{"formula": "Na6O2BrCl", "sg": "Fm-3m", "xc": "r2SCAN", "remark": "doubtful: it includes the strain energy of another functional's geometry", "energy of mixing from Na3OCl and Na3OBr in the Pm-3m structure [meV/atom]": 1.047}